Task: estimate the DFT-LDA result for RbAsF6 (R-3).
Answer: mean electron mass 0.82 electron masses

Q: What does rev-vdW-DF2 give for Sc2GeSb2Se7 (P-3m1)?
A: The mean electron mass is 0.29 electron masses.